Compound & System & Functional & Remark & Result \\
\hline
N2O adsorbed on the clean Pt(111) surface & intact molecule, surface coverage 0.94 nm^-2 & r2SCAN+rVV10 & at best metastable, as a reacted form is lower in r2SCAN+rVV10 & total Bader charge summed over the adsorbate atoms, net of nuclear charge -0.02 e; ΔWF on adsorption -0.17 eV \\
EtOH adsorbed on fluorinated bixbyite In2O3(111), with 3.4 bridging F per nm² & coverage 0.56 per nm², intact & r2SCAN+rVV10 & - & total Bader charge summed over the adsorbate atoms, net of nuclear charge 0.06 e; vacuum level shift upon adsorption -0.39 eV \\
Ti(N(CH3)2)2(HCl)N adsorbed on N/Ti-terminated TiN(100) & - & rev-vdW-DF2 & some starts fell apart, so it may be short-lived & q_Bader(ads) -0.57 e; ΔΦ (after minus before adsorption) at one adsorbate per 1.07 nm² -0.59 eV; harmonic ν_max of the adsorbate 3044 cm^-1 \\
cyclo[CH(Si)CHCHCHCH] adsorbed on Si-terminated TiSi(210) (axes b < c < a) & - & rev-vdW-DF2 & - & q_Bader(ads) -0.46 e; ΔΦ (after minus before adsorption) at one adsorbate per 0.97 nm² -0.48 eV; harmonic ν_max of the adsorbate 3139 cm^-1 \\
C2H2 adsorbed on Rh(111) with an B precoverage of 23.8 nm⁻² & surface cell area 1.01 nm² & rev-vdW-DF2 & the surface itself rearranges; the layer rearranges into a lower form than its reference; the layer has a lower arrangement that the search missed & q_Bader(ads) -1.25 e; adsorption-induced work function shift Δφ -0.34 eV; harmonic ν_max of the adsorbate 3042 cm^-1 \\
RuO4 adsorbed on Si0.5Ge0.5(100)-(2×1), with one H on each dimer atom & coverage 0.82 per nm², intact & r2SCAN+rVV10 & the gap nearly closes, so it's sensitive to the cell and method; one random arrangement of the alloy; at best metastable, as a reacted form is lower in r2SCAN+rVV10; a bond of the surface opens & total Bader charge summed over the adsorbate atoms, net of nuclear charge -1.73 e; vacuum level shift upon adsorption 0.32 eV \\
atomic Cl adsorbed on Si(111), with one OH on each top Si atom & areal density of adsorbates: 0.87 nm⁻² & r2SCAN+rVV10 & a self-trapped state could be lower; the gap nearly closes, so it's sensitive to the cell and method; an idealized termination; some Bader basins are ill defined & total Bader charge summed over the adsorbate atoms, net of nuclear charge -0.72 e \\
HfI4 adsorbate on the (101) surface of α-cristobalite SiO2 bearing 2.4 Me3SiO– and 2.4 OH groups per nm² & intact molecule, surface coverage 0.61 nm^-2 & r2SCAN+rVV10 & distant slab atoms move, so it may depend on the cell's size; one of several forms of this termination & total Bader charge summed over the adsorbate atoms, net of nuclear charge 0.07 e; vacuum level shift upon adsorption 0.16 eV \\
Ta(NH2)Cl2 on N-terminated ε-TaN(10-11) & - & rev-vdW-DF2 & - & q_Bader(ads) 0.10 e; ΔΦ (after minus before adsorption) at one adsorbate per 1.12 nm² 0.31 eV; harmonic ν_max of the adsorbate 3448 cm^-1 \\
Ta(NMe2)5 adsorbed on bare Ir(111) & coverage 0.98 per nm², intact & r2SCAN+rVV10 & partly dissociated, with a bond stretched by over 18% & total Bader charge summed over the adsorbate atoms, net of nuclear charge 0.22 e; ΔWF on adsorption -2.14 eV \\
Hf(MeCp)2Me(OMe) adsorbed on bare β-Mo2N(001) & intact molecule, surface coverage 0.69 nm^-2 & r2SCAN+rVV10 & partly dissociated, with a bond stretched by over 18%; the surface is metastable, as it has a lower form; at best metastable, as a reacted form is lower in r2SCAN+rVV10 & total Bader charge summed over the adsorbate atoms, net of nuclear charge -0.63 e; ΔWF on adsorption -0.77 eV \\
BH adsorbed on Mo(110) precovered with 23.2 B per nm² & 1.12 nm² cell & rev-vdW-DF2 & - & q_Bader(ads) 0.36 e; adsorption-induced work function shift Δφ -0.20 eV; harmonic ν_max of the adsorbate 2551 cm^-1 \\